[DFT (r2SCAN)] Zn6Te5Se (C2/m): electronic density of states near the Fermi level (within about 0.4 eV) = 0.385 states/eV per atom
[rev-vdW-DF2] TiV2CN2 (I4/mmm): electronic density of states near the Fermi level (within about 0.4 eV) = 0.652 states/eV per atom
[LDA (VWN)] Pb2SnNb3O9 (Cmmm): electronic density of states near the Fermi level (within about 0.4 eV) = 0.369 states/eV per atom
[DFT (r2SCAN)] Al13P2 (R-3m): electronic density of states near the Fermi level (within about 0.4 eV) = 0.347 states/eV per atom